GaAs, C on the Ga site / HSE06 / d_min(C–As), q = +1: 2.12 Å / distance of the C atom from the lattice site, charge +1: 0.04 Å / d_min(C–As), q = 0: 2.13 Å / distance of the C atom from the lattice site, charge 0: 0.02 Å